Computed values

formula, space group, theory, result
orthorhombic Hg2InBr, Cmcm, r2SCAN+rVV10, ρλ figure of merit along the worst transport axis 187 ×10⁻¹⁶ Ω m²
Co2GaAl, P4/mmm, DFT-r2SCAN, imaginary part of the interband dielectric function at 0.5 eV 19; imaginary part of the interband dielectric function at 0.75 eV 24; imaginary part of the interband dielectric function at 1 eV 23; imaginary part of the interband dielectric function at 1.25 eV 23; imaginary part of the interband dielectric function at 1.5 eV 19; imaginary part of the interband dielectric function at 2 eV 15
tetragonal La4Y3, I4/mmm, DFT-r2SCAN, net spin moment 0.09 Bohr magnetons per atom
Sc3CoNi8, R3m, DFT-r2SCAN, formation enthalpy -0.36 eV/atom